transition-state theory on optB88-vdW//r²SCAN+rVV10 gives the reaction Ru(tmm)(CO)3 → Ru(tmm)(CO)2* + CO* (Ru(tmm)(CO)3 = tricarbonyl(trimethylenemethane)ruthenium) on tungsten (110) surface with an ordered (2×1) oxygen adlayer in three-fold hollows at half-monolayer coverage (lateral cell area 1.13 nm², under 10 Pa of gas) (remark: r2SCAN+rVV10 missed its lab check on sticking probabilities; a bond of the adsorbed molecule is much longer than in the gas; a lower path may exist; a lower, reacted state exists; the saddle may be that of another motion) an Arrhenius activation energy E$_{a}$ with the adsorbed state as initial state, T = 250 °C of 0.18 eV, a lg(k/s⁻¹) for the reaction starting from the adsorbed state, 250 °C of 11.2 and a log10 of the gross forward rate per site in s⁻¹ at 250 °C, not corrected for the reverse reaction of 2.7.
transition-state theory on optB88-vdW//r²SCAN+rVV10 predicts that the reaction O-H* + RuCpEt(CO)2 → O-RuEt(CO)2* + CpH (RuCpEt(CO)2 = dicarbonyl(cyclopentadienyl)(ethyl)ruthenium) at a full inhibitor layer of acetic acid (bound by AcOH + OH* → C2H3O2* + H2O; 3.4 per nm²) on amorphous SiO2 with 4.1 OH per nm² (1.45 nm² cell, gas at 10 Pa) (remark: not checked against measurements; one patch of a glass that a learned potential made; the slab has a lower form; with estimated vibrations) has an Arrhenius activation energy E$_{a}$ with the adsorbed state as initial state, T = 250 °C of 2.30 eV, a lg(k/s⁻¹) for the reaction starting from the adsorbed state, 250 °C of -10.2, a log10 of the reverse rate constant in s⁻¹ at 250 °C of 2.8 and a log10 of the reactive sticking probability at 250 °C of -20.1.
transition-state theory on r²SCAN+rVV10 predicts that the reaction Ru(EtCp)(NC4H4) → C11H12NRu* + H* (by C-H scission, on the surface's metal atoms; Ru(EtCp)(NC4H4) = (ethylcyclopentadienyl)(pyrrolyl)ruthenium) at a full inhibitor layer of bis(dimethylamino)dimethylsilane (bound by SiMe2(NMe2)2 → SiC4H12N* + C2H6N*; 1.1 per nm²) on TiN (100), bare (lateral cell area 1.78 nm², under 10 Pa of gas) (remark: not checked against measurements; an unconfirmed saddle; its electronic state is in doubt; with estimated vibrations) has an Arrhenius activation energy E$_{a}$ with the adsorbed state as initial state, T = 250 °C of 1.58 eV, a log10(A / s⁻¹) for the reaction from the adsorbed state at 250 °C of 13.1 and a lg(k/s⁻¹) for the reaction starting from the adsorbed state, 250 °C of -2.1.
transition-state theory on optB88-vdW//r²SCAN+rVV10 gives the reaction AlEt3 → AlEt2* + Et* (AlEt3 = triethylaluminium) at a full inhibitor layer of butanethiol (bound by BuSH → C4H9S* + ½ H2; 5.7 per nm²), less one molecule per cell, on bare Ru(0001) surface (lateral cell area 1.57 nm², under 10 Pa of gas) (remark: not checked against measurements; from a constrained structure, not a true saddle; the top may be a constrained point on the way into the layer; with estimated vibrations) an Arrhenius activation energy E$_{a}$ with the adsorbed state as initial state, T = 250 °C of 0.73 eV, a lg(k/s⁻¹) for the reaction starting from the adsorbed state, 250 °C of 4.1, a log10 of the reverse rate constant in s⁻¹ at 250 °C of 7.8 and a log10 of the gross forward rate per site in s⁻¹ at 250 °C, not corrected for the reverse reaction of -3.7.
transition-state theory on r²SCAN+rVV10 predicts that the reaction O-H* + GaMe3 → O-GaMe2* + CH4 (GaMe3 = trimethylgallium) at a full inhibitor layer of butanethiol (bound by BuSH + OH* → C4H9S* + H2O; 3.3 per nm²) on a-HfO$_{2}$ slab with 6.7 surface OH per nm² (lateral cell area 1.19 nm², under 10 Pa of gas) (remark: not checked against measurements; one patch of a glass that a learned potential made; with estimated vibrations) has an Arrhenius activation energy E$_{a}$ with the adsorbed state as initial state, T = 250 °C of 1.06 eV, a log10(A / s⁻¹) for the reaction from the adsorbed state at 250 °C of 13.1, a lg(k/s⁻¹) for the reaction starting from the adsorbed state, 250 °C of 2.9, a log10 of the reverse rate constant in s⁻¹ at 250 °C of -0.5, a −k$_{B}$ d ln k$_{des}$/d(1/T) of the gaseous product at 250 °C of 0.13 eV and a log10 of the frequency factor for desorption of the gaseous product in s⁻¹ at 250 °C of 12.6.
transition-state theory on r²SCAN+rVV10 predicts that the reaction Ru(tmm)(CO)3 → Ru(tmm)(CO)2* + CO* (Ru(tmm)(CO)3 = tricarbonyl(trimethylenemethane)ruthenium) at a full inhibitor layer of isopropanol (bound by iPrOH → C3H7O* + ½ H2; 3.4 per nm²), less one molecule per cell, on bare Cu(111) surface (lateral cell area 1.48 nm², under 10 Pa of gas) (remark: not checked against measurements; from a constrained structure, not a true saddle; the inhibitors move aside, over an unknown barrier; the top may be a constrained point on the way into the layer; with estimated vibrations) has an Arrhenius activation energy E$_{a}$ with the adsorbed state as initial state, T = 250 °C of 0.49 eV, a log10(A / s⁻¹) for the reaction from the adsorbed state at 250 °C of 12.6, a lg(k/s⁻¹) for the reaction starting from the adsorbed state, 250 °C of 7.8, a log10 of the reverse rate constant in s⁻¹ at 250 °C of 2.1 and a log10 of the gross forward rate per site in s⁻¹ at 250 °C, not corrected for the reverse reaction of -2.5.
transition-state theory on r²SCAN+rVV10 gives the reaction Mo(PhEt)2 → Mo(PhEt)* + PhEt (Mo(PhEt)2 = bis(ethylbenzene)molybdenum) on 4H-SiC(0001) surface with one OH group bonded to each topmost Si (lateral cell area 0.98 nm², under 10 Pa of gas) (remark: this method missed its lab check on sticking probabilities; a lower path may exist; an electron probably moves on adsorption; crowded by its periodic images; on the hexagonally stacked one of this polytype's two terraces; the path was followed in a higher electronic state; the saddle covers only part of the step; the saddle may be that of another motion) an Arrhenius activation energy E$_{a}$ with the adsorbed state as initial state, T = 250 °C of 2.34 eV, a log10(A / s⁻¹) for the reaction from the adsorbed state at 250 °C of 13.4 and a lg(k/s⁻¹) for the reaction starting from the adsorbed state, 250 °C of -9.2.